DFT results

We ran PBEsol on the (11-20) face of Al2NP [R-3m, #166] (6.3 Å thick) and found that its density of states within about 0.2 eV of the Fermi level is 0.143 states/eV per atom.
We ran LDA on a (100) film of Ni2GeSi (about 9 Å thick, with Pd for the outermost Ge) and found that its density of states within about 0.2 eV of the Fermi level is 0.489 states/eV per atom.
When the (100) surface of TiPdSi2 [Pmn21] (9.8 Å film) is calculated with LDA, the density of states within about 0.2 eV of the Fermi level is 0.469 states/eV per atom.
We ran r2SCAN on GdScSi2 [Amm2, #38] and found that its density of states within about 0.2 eV of the Fermi level is 0.507 states/eV per atom, its mean Fermi velocity is 3.924 10⁵ m/s, its spin polarisation near the Fermi level is 0.08 % and its largest spin moment on one atom is 7.115 μB.
We ran PBE on AgCdSb3 [I4mm] and found that its density of states within about 0.2 eV of the Fermi level is 0.458 states/eV per atom.
We ran PBE on a (10-11)-oriented film of In (around 12 angstroms thick, outermost indium swapped out for tin) and found that its density of states within about 0.2 eV of the Fermi level is 0.465 states/eV per atom.
We ran WC on the (010) face of CoPd2Ni3 [Amm2, #38] (7.5 Å thick) and found that its density of states within about 0.2 eV of the Fermi level is 1.503 states/eV per atom, its spin polarisation near the Fermi level is -84.28 % and its largest spin moment on one atom is 2.078 μB.
We ran WC on the (11-20) face of CoAg [P-6m2, #187] (8.0 Å thick) and found that its density of states within about 0.2 eV of the Fermi level is 1.063 states/eV per atom, its spin polarisation near the Fermi level is -67.24 % and its largest spin moment on one atom is 1.809 μB.